First-principles data

[the study of adsorption in HSE06+D4 (starting from r²SCAN's structures)] intermetallic TiCu3 (021) surface [Pmmn, no. 59]: ΔE_ads of S (HSE06-D4) = -2.98 eV